crystal	symmetry	theory	calculated direct gap E<sub>g</sub>^dir [eV]
trigonal Be<sub>13</sub>C<sub>5</sub>N<sub>2</sub>	P-3m1, trigonal	r2SCAN	2.24